Computed values

tetragonal GaInN2 [#123] by DFT-PBE -> formation energy from the elements 0.27 eV/atom
gamma-TiCu [P4/nmm], at 4 GPa by DFT-PBEsol -> density of states within about 0.2 eV of the Fermi energy 0.600 states/eV per atom, mean Fermi velocity ⟨vF⟩ 3.819 10⁵ m/s